First-principles data

vdW-DF3-opt1 run on Ta2Au3 in I4/mmm, No. 139, +2% uniaxial strain along [100], other dimensions held finished: density of states within about 0.2 eV of the Fermi level = 0.630 states/eV per atom
DFT (LDA) run on Cs6BiSbSe6 in R3m finished: formation energy = -0.94 eV per atom
DFT-r2SCAN run on Y12AlSn3 in P4/mmm, No. 123 finished: lattice constant a = 4.822 Å, lattice constant c = 19.28 Å, density = 5.371 g/cm³, mean distance to the nearest neighbour = 3.395 Å
HSE06+D3(BJ) run on NiSe2 in P63mc finished: density of states within about 0.2 eV of the Fermi level = 0.310 states/eV per atom, shear modulus (Hill average) = 29.00 GPa, Young's modulus (Hill average) = 76.81 GPa, elastic constant C11 = 173.3 GPa, elastic constant C12 = 76.20 GPa, elastic constant C13 = 37.64 GPa
mBEEF run on Ti6MoWFe4 in I4/mmm, No. 139 (remark: doubtful: it includes the strain energy of another functional's geometry) finished: formation energy = -0.23 eV per atom
TASK run on MgBe3Ge4P8 in C2, No. 5, -2.25% biaxial strain in the (001) plane, other dimensions held finished: theoretical smallest direct gap = 1.522 eV
DFT-PBEsol run on Nb7Mo in P4/mmm, No. 123, -0.75% biaxial strain in the (110) plane finished: volume = 17.1 Å³ per atom
DFT-r2SCAN run on V2MoSn in Ama2, No. 40, -0.75% biaxial strain in the (010) plane (remark: doubtful: the average over energy may be far from the value at the Fermi level itself, and can even change the other way) finished: density of states within about 0.2 eV of the Fermi level = 0.510 states/eV per atom
DFT-PBEsol run on FeCoNi2 in I4/mmm, No. 139, -1.2% biaxial strain in the (001) plane finished: net magnetic moment = 1.40 μB per atom
DFT-r2SCAN run on YPtNi3Pd in Imma finished: volume = 15.1 Å³ per atom
PBEsol+SOC run on LaZn2GeSb in P4/nmm, No. 129 finished: density of states within about 0.2 eV of the Fermi level = 0.407 states/eV per atom
DFT (LDA) run on Ca2AuO2I in R-3m, No. 166, -0.75% biaxial strain in the (10-10) plane finished: energy relative to the unstrained cell = 0.849 meV/atom, mean in-plane stress, positive in tension = -0.857 GPa
r²SCAN+D3(BJ) run on C22H10Cl4N2 in P-1, No. 2, at 1.5 GPa finished: mean electron effective mass = 1.62 electron masses
DFT-HSE06 run on MgCdHgS3 in C2221 finished: theoretical smallest direct gap = 2.115 eV
DFT-HSE06 run on CoRh6Ni in I4/mmm finished: theoretical band gap = 0.00 eV
DFT-PBEsol run on Cr2Pd3Pt3 in Fmmm, spins ferromagnetic finished: formation energy = -0.16 eV per atom